At the DFT-PBEsol level, AlB2-type yttrium disilicide shows a net magnetic moment μ of 0.00 μB/atom.